optB88-vdW//rev-vdW-DF2 gives CH on Zn/Rh(111) at an Zn precoverage of 15.9 atoms/nm² (1.01 nm² surface supercell) (remark: the same calculation in rev-vdW-DF2 missed its lab check on clean surfaces) an energy of formation from CH4(g) and H2(g) of 2.91 eV and a change in E_ads with respect to the pristine surface (positive = less strongly bound) of 2.26 eV.
HSE06 (relaxed in HSE06) predicts that interstitial Cl in amorphous In-Zn oxide (In:Zn = 1:3) (at a site where it rests at charge -1 as a chloride ion, with Cl bonded to Zn at 2.23 Å, Zn at 2.63 Å, Fermi level at the conduction band minimum, against ½Cl2) (remark: a learned potential made the glass; not checked against measurements; one site in one model) has a ΔE_f (charge -1) of -0.21 eV.
RPBE//rev-vdW-DF2 gives CH2N adsorbed on Al/Sc-terminated Al3Sc(111) (remark: the same calculation in rev-vdW-DF2 missed its lab check) an E_form (ref. CH4(g), NH3(g), H2(g)) of 1.56 eV.
optB88-vdW//rev-vdW-DF2 gives MoBr2 on B/Mo(110) at an B precoverage of 23.2 atoms/nm² (1.12 nm² surface supercell) (remark: the same calculation in rev-vdW-DF2 missed its lab check on clean surfaces) a formation energy relative to Mo(s), HBr(g) and H2(g) of -3.77 eV and a change in E_ads with respect to the pristine surface (positive = less strongly bound) of -0.36 eV.
r2SCAN+rVV10//rev-vdW-DF2 predicts that CH3N(CH3)CHCN(CH3)CH3/Co(0001) (remark: the same calculation in rev-vdW-DF2 missed its lab check) has an E_form (ref. CH4(g), NH3(g), H2(g)) of 5.80 eV.
RPBE on r2SCAN geometries predicts that a vacancy of W in amorphous W4N (mean over sites) (remark: not checked against measurements; a learned potential made the glass; sites were chosen for an easy hop of the host's atom) has a defect formation energy with the W chemical potential taken from bulk W of 2.27 eV.
r²SCAN predicts that substitutional Cl at the O site in amorphous InGaZnO4 quenched at 3 K/ps (in place of O that had bonds to Ga (1.85 Å), Zn (1.96 Å) and In (2.16 and 2.38 Å), n-type limit (E_F at CBM), ½Cl2 and ½O2 reservoirs) (remark: a learned potential made the glass; not checked against measurements; one site in one model) has a ΔE_f (charge +1) of 2.78 eV and a ΔE_f (charge -1) of 4.60 eV.
r2SCAN+rVV10//rev-vdW-DF2 predicts that SiH3 adsorbed on Si-terminated tetragonal MoSi2(112) precovered with 19.4 Mo per nm² (1.24 nm² cell) (remark: the same calculation in rev-vdW-DF2 missed its lab check on clean surfaces; the surface itself rearranges; an adsorbed state may be short-lived) has an energy of formation from SiH4(g) and H2(g) of -3.01 eV and a change in E_ads with respect to the pristine surface (positive = less strongly bound) of -2.16 eV.
optB88-vdW//rev-vdW-DF2 predicts that CHCHCHCCCO adsorbed on Ru(10-11) (remark: the same calculation in rev-vdW-DF2 missed its lab check) has an E_form (ref. CH4(g), H2O(g), H2(g)) of 5.81 eV.
optB88-vdW//rev-vdW-DF2 gives SiH3/Ir(111) (remark: the same calculation in rev-vdW-DF2 missed its lab check; some starts fell apart, so it may be short-lived) an energy of formation from SiH4(g) and H2(g) of -1.11 eV.
HISS gives H interstitial near the amorphous Al2O3/amorphous InGa3Zn2O8 interface (z = 1.4 Å into a-InGa3Zn2O8 (z = 0 at interface 2), nearest bonded atoms 1 O at q = +1 and 2 Ga at q = -1, ε_F = ε_VBM of a-InGa3Zn2O8, μ set by molecular H2) (remark: one site in one model; not checked against measurements) a ΔE_f, charge state +1 of -3.50 eV, a ΔE_f, charge state 0 of 2.44 eV and a ΔE_f, charge state -1 of 5.14 eV.
RPBE//rev-vdW-DF2 gives Ti(C6H6)(ads) on Al3Ti(110) with Al termination (remark: the same calculation in rev-vdW-DF2 missed its lab check) a formation energy relative to Ti(s), CH4(g) and H2(g) of 6.22 eV.
HSE gives an O vacancy near the interface of orthorhombic Hf0.5Zr0.5O2(100) on amorphous SiO2 (2.1 Å into the amorphous SiO2 from interface 2, at a site bonded to 2 Si, Fermi level at the VBM of orthorhombic Hf0.5Zr0.5O2, against O2 molecules) (remark: one site in one model; not checked against measurements) a ΔE_f, charge state +1 of 4.60 eV and a ΔE_f, charge state 0 of 5.17 eV.
HISS predicts that Cl_i in a-In-Ga-O (In:Ga = 3:1) (at a site where it relaxes in charge state -1 to a chloride ion with Cl–In bond lengths of 2.54, 2.60 and 2.90 Å, Fermi level at the CBM, relative to ½Cl2) (remark: a learned potential made the glass; not checked against measurements; one site in one model) has a ΔE_f (charge -1) of -0.11 eV.
HSE predicts that O_i in a-In-Ga-O (In:Ga = 1:1) (at a site where it rests at charge 0 as a peroxide ion, with O bonded to In at 2.24 Å, In at 2.39 Å, In at 2.63 Å, and O bonded to In at 2.13 Å, In at 2.17 Å, Ga at 2.34 Å, Fermi level at the conduction band minimum, against ½O2) (remark: a learned potential made the glass; not checked against measurements, and a related check on crystals missed; a single hole may be bound too weakly; one site in one model; a lower form of another sort isn't counted) has a ΔE_f (charge -1) of 0.43 eV.
HISS predicts that O_i defect in amorphous In-Ga-Zn oxide, cation ratio In:Ga:Zn = 4:1:1 (site that forms a peroxide in charge state 0, with one O bonded to Zn at 2.04 Å and In at 2.20 and 2.46 Å and the other to In at 2.10 and 2.35 Å, E_F at the CBM, referenced to ½O2) (remark: a learned potential made the glass; not checked against measurements, and a related check on crystals missed; a single hole may be bound too weakly; one site in one model) has a ΔE_f (charge -1) of 0.34 eV.